* BaCeCl4 (C2/c): r²SCAN+U nearest-neighbour Ce–Cl distance 2.99 Å, nearest-neighbour Ba–Cl distance 3.16 Å
* Sc<sub>6</sub>P<sub>3</sub>TeS<sub>2</sub> (C2/m): DFT-r2SCAN nearest-neighbour Sc–P distance 2.54 Å, nearest-neighbour Sc–S distance 2.68 Å, nearest-neighbour Sc–Te distance 2.86 Å
* LaPdCuGa<sub>2</sub> (P4/nmm): DFT-r2SCAN nearest-neighbour Cu–Ga distance 2.48 Å, nearest-neighbour Pd–Ga distance 2.51 Å, nearest-neighbour La–Cu distance 3.28 Å
* Sc<sub>8</sub>CTe<sub>3</sub>Se<sub>3</sub> (R-3m): DFT-r2SCAN nearest-neighbour Sc–C distance 2.27 Å, nearest-neighbour Sc–Se distance 2.64 Å, nearest-neighbour Sc–Te distance 2.95 Å